Computed values

r2SCAN gives intermetallic TiCu2Ir (P4mm) (on the lattice of TiCu2Al) a mean density of states in a window of roughly ±0.2 eV centred on E_F of 0.717 states/eV per atom, a mean magnitude of the group velocity on the Fermi surface of 3.167 10⁵ m/s, an isotropically averaged Drude plasma energy of 4.189 eV, an unscreened plasma energy in the basal plane of 4.009 eV, a Drude plasma frequency for light polarized along c of 4.528 eV and a directionally averaged resistivity–mean free path product of 10.80 10⁻¹⁶ Ω m².
PBEsol gives intermetallic Fe2Co (I4/mmm) (at 4 GPa) (remark: without LO-TO splitting) a highest phonon wavenumber at q = 0 (without LO–TO splitting) of 330 cm-1.